DFT results

[rev-vdW-DF2] AuAl in P6̄m2: density of states within about 0.2 eV of the Fermi level = 0.292 states/eV per atom, mean Fermi velocity = 11.32 10⁵ m/s
[SCAN+rVV10] ScZr₂Al₆ in P6/mmm: density of states within about 0.2 eV of the Fermi level = 0.352 states/eV per atom
[PBEsol] YAgS2 in Pmm2: density of states within about 0.2 eV of the Fermi level = 0.106 states/eV per atom, shear modulus (Hill average) = 28.94 GPa, Young's modulus (Hill average) = 76.10 GPa, Poisson's ratio (Hill average) = 0.315, longitudinal speed of sound in a polycrystal = 4.457 km/s, transverse speed of sound in a polycrystal = 2.317 km/s
[SOGGA] ZrPtPd₂ in Cmcm: density of states within about 0.2 eV of the Fermi level = 0.265 states/eV per atom
[TASK] L10 AuCu in P4/mmm, +2% uniaxial strain along [110], other dimensions held: density of states within about 0.2 eV of the Fermi level = 0.274 states/eV per atom, mean Fermi velocity = 10.67 10⁵ m/s
[PBEsol] MgAg₂Cu in I4/mmm, -1.2% biaxial strain in the (110) plane: density of states within about 0.2 eV of the Fermi level = 0.293 states/eV per atom, mean Fermi velocity = 12.02 10⁵ m/s, energy relative to the unstrained cell = 2.050 meV/atom, mean in-plane stress, positive in tension = -1.819 GPa
[PBEsol] PtAg₅ in P6̄2m: density of states within about 0.2 eV of the Fermi level = 0.296 states/eV per atom, shear modulus (Hill average) = 40.69 GPa, Young's modulus (Hill average) = 111.3 GPa, elastic constant C11 = 198.2 GPa, elastic constant C12 = 123.8 GPa, elastic constant C13 = 96.79 GPa
[r2SCAN] RuNiAl₂ in Cmmm: density of states within about 0.2 eV of the Fermi level = 0.218 states/eV per atom
[r2SCAN] marcasite-type RuN₂, +1.5% uniaxial strain along [001] (remark: doubtful: the average over energy may be far from the value at the Fermi level itself, and can even change the other way): density of states within about 0.2 eV of the Fermi level = 0.359 states/eV per atom
[r2SCAN] Mo₂AlSb₃ in P4̄m2, on the lattice of Nb2AlSb3: density of states within about 0.2 eV of the Fermi level = 0.792 states/eV per atom, Drude plasma energy (mean over directions) = 2.740 eV, Drude plasma energy (in the basal plane) = 2.950 eV, Drude plasma energy (along c) = 2.262 eV, resistivity times mean free path, ρλ (mean over directions) = 20.05 10⁻¹⁶ Ω m², resistivity times mean free path, ρλ (in the basal plane) = 16.55 10⁻¹⁶ Ω m²
[mBEEF] Hf₂PdSb₃ in P4̄m2: density of states within about 0.2 eV of the Fermi level = 0.505 states/eV per atom
[vdW-DF-cx] Ti₃AuRh₂ in P4/mmm: density of states within about 0.2 eV of the Fermi level = 1.213 states/eV per atom, spin polarisation near the Fermi level = 0.10 %, largest spin moment on one atom = 0.303 μB
[WC] TiTaNbIr in F-43m, -1% biaxial strain in the (001) plane: density of states within about 0.2 eV of the Fermi level = 0.729 states/eV per atom, mean Fermi velocity = 3.702 10⁵ m/s, energy relative to the unstrained cell = 3.781 meV/atom, mean in-plane stress, positive in tension = -3.949 GPa
[revTPSS] In₃NAs₂ in P3m1: density of states within about 0.2 eV of the Fermi level = 0.133 states/eV per atom
[LDA] Ag₂Au₃Zn in P4/mmm, on the lattice of Ag2Pd3Zn: density of states within about 0.2 eV of the Fermi level = 0.263 states/eV per atom
[LDA] NiAlGe in P4/nmm: density of states within about 0.2 eV of the Fermi level = 0.348 states/eV per atom
[LDA] Lu₃Ni₂Au in P4/mmm: density of states within about 0.2 eV of the Fermi level = 0.644 states/eV per atom
[mTASK] BAl₄Sb₃As₂ in R3m: density of states within about 0.2 eV of the Fermi level = 0.031 states/eV per atom
[r2SCAN] ordered Mo₀.₅W₁.₅Ta in P3̄m1: density of states within about 0.2 eV of the Fermi level = 0.425 states/eV per atom, Drude plasma energy (mean over directions) = 7.070 eV, Drude plasma energy (in the basal plane) = 7.051 eV, Drude plasma energy (along c) = 7.109 eV, resistivity times mean free path, ρλ (mean over directions) = 9.128 10⁻¹⁶ Ω m², resistivity times mean free path, ρλ (in the basal plane) = 9.152 10⁻¹⁶ Ω m²
[SG4] SrPd₂SiAs in I4mm: density of states within about 0.2 eV of the Fermi level = 0.473 states/eV per atom
[LDA (VWN)] ScReNi₄ in F4̄3m: density of states within about 0.2 eV of the Fermi level = 1.620 states/eV per atom, spin polarisation near the Fermi level = 6.48 %, largest spin moment on one atom = 0.664 μB
[PBEsol] Nb₂Ni in I4/mcm, +1.6% biaxial strain in the (100) plane: density of states within about 0.2 eV of the Fermi level = 1.186 states/eV per atom, energy relative to the unstrained cell = 6.365 meV/atom, mean in-plane stress, positive in tension = 4.190 GPa
[BEEF-vdW] Hg₄Cu in I4/mmm (remark: doubtful: it relaxed to a cell whose proportions differ from the given one's by over 8%): density of states within about 0.2 eV of the Fermi level = 0.316 states/eV per atom
[MS-PBEl] β-NiAl, +4.5% shear strain between [110] and [001]: density of states within about 0.2 eV of the Fermi level = 0.412 states/eV per atom, mean Fermi velocity = 7.097 10⁵ m/s, energy relative to the unstrained cell = 10.43 meV/atom, shear stress = 6.150 GPa
[PBEsol] LaGa₂ in P6/mmm: density of states within about 0.2 eV of the Fermi level = 0.573 states/eV per atom, mean Fermi velocity = 4.438 10⁵ m/s, Drude plasma energy (mean over directions) = 3.897 eV, Drude plasma energy (in the basal plane) = 4.127 eV, Drude plasma energy (along c) = 3.392 eV, resistivity times mean free path, ρλ (mean over directions) = 16.87 10⁻¹⁶ Ω m²
[HSE03] CuAl in Pmmm, on the lattice of PtAl: density of states within about 0.2 eV of the Fermi level = 0.340 states/eV per atom
[r2SCAN] Fe₂CuAl₃ in P4/mmm, -0.75% uniaxial strain along [110]: density of states within about 0.2 eV of the Fermi level = 0.668 states/eV per atom, largest spin moment on one atom = 0.051 μB, energy relative to the unstrained cell = 0.704 meV/atom, uniaxial stress, positive in tension = -2.363 GPa
[HSE06] ZrSi₂CGe₂ in Imm2, +3% biaxial strain in the (100) plane: density of states within about 0.2 eV of the Fermi level = 0.237 states/eV per atom
[HSE06] Ta₂C in P3̄1m: density of states within about 0.2 eV of the Fermi level = 0.273 states/eV per atom
[PBEsol] CuIr₃ in Cmmm: density of states within about 0.2 eV of the Fermi level = 1.519 states/eV per atom, mean Fermi velocity = 3.196 10⁵ m/s
[HSE06] NiAg₃In₂ in P2/m: density of states within about 0.2 eV of the Fermi level = 0.269 states/eV per atom
[rSCAN] LaZn₂AlGe in Imm2: density of states within about 0.2 eV of the Fermi level = 0.319 states/eV per atom